DFT results

We ran transition-state theory on rev-vdW-DF2//r²SCAN+rVV10 on the etch step (*Si)SiF3 + H2O2(g) → *Si(OH) + SiF3(OH)(g) (H2O2 breaking the last Si-Si back bond; once the site has reacted with 2 HF) on Si(111) with every top Si atom bearing a single H (1.15 nm² cell) (remark: r2SCAN+rVV10 missed its lab check on barriers; a lower path may exist) and found that its log10 of the reaction rate per free site (s⁻¹) from the gas at 1 Torr and 25 °C is -4.5, its log10 of the reaction rate per free site (s⁻¹) from the gas at 1 Torr and 250 °C is -1.8, its log10 of the reaction rate per free site (s⁻¹) from the gas at 1 Torr and 600 °C is -0.1, its base-10 logarithm of the forward rate constant in s⁻¹ at 25 °C, with the adsorbed state as the initial state is 2.2 and its base-10 logarithm of the forward rate constant in s⁻¹ at 250 °C, with the adsorbed state as the initial state is 6.3.